Simulation summary

1. Zr3Ru2WSi3 (Amm2): r2SCAN (remark: doubtful: it includes the strain energy of another functional's geometry) energy of mixing from ZrRuSi and ZrWSi in the P-62m structure -40.24 meV/atom
2. Zr3RuW2Si3 (Amm2): PBE (remark: doubtful: the cell and its end members may not have kept one structure) energy of mixing from ZrRuSi and ZrWSi in the P-62m structure -26.28 meV/atom